Simulation summary

Formula  Symmetry  System  Method  Result
Fe2CoNi  Pmma  +1% biaxial strain in the (010) plane  SevenNet-l3i5 (machine-learned potential)  strain energy 1.234 meV atom⁻¹; average in-plane stress (tensile positive) 1.653 GPa
ZnAl2O4 spinel  Fd-3m  +2.25% uniaxial strain along [111], other dimensions held  GGA-PBEsol  strain energy 5.442 meV atom⁻¹; longitudinal stress in uniaxial tension (+) or compression (−) 8.395 GPa